{"compound": "iridium", "space_group": "Fm-3m, #225", "system": "Clᵢ migration, at the highest saddle for diffusion in three dimensions, Cl next to 7 Ir", "method": "DFT (r2SCAN)", "lower Cl vibrational frequency ħω normal to the jump path in a rigid host lattice [meV]": 66, "vibrational quantum of Cl for the higher of two modes orthogonal to the reaction coordinate (rigid host) [meV]": 66}